When RhPdSn(013) surface in Pnma, No. 62 is calculated with r2SCAN, the work function is 4.74 eV.
We ran r2SCAN on AuGa2(110) surface in Fm-3m, No. 225 and found that its work function is 4.41 eV.
We ran r2SCAN on Ni2Cu3(10-10) surface in P-3m1, No. 164 and found that its work function is 4.73 eV.
When TcSi2(110) surface in I4/mmm, No. 139 is calculated with r2SCAN, the work function is 4.68 eV.
We ran r2SCAN+D4 on Ti2V(20-21) surface in P-3m1, No. 164 and found that its work function is 3.42 eV.
When FeRu3(0001) surface in P6_3/mmc, No. 194 is calculated with r2SCAN, the work function is 4.88 eV.
We ran r2SCAN on the (112) surface of NiTh4N4 in P4/nmm (no spin) and found that its work function is 2.42 eV.
When MnAl2(031) surface in Immm, No. 71 is calculated with r2SCAN, the work function is 4.42 eV.
We ran r2SCAN on the (11-4) surface of CdZnSb2 in P21/m and found that its work function is 4.80 eV.
We ran r2SCAN on the (111) surface of Fe2Co4AlSi in P4/mmm and found that its work function is 4.41 eV.
When the (0001) surface of Co2AlSi2 in P-3m1 (no spin) is calculated with r2SCAN, the work function is 5.07 eV.
When the (100) surface of CrRu4Ga3 in I4/mmm is calculated with PBEsol, the work function is 4.93 eV.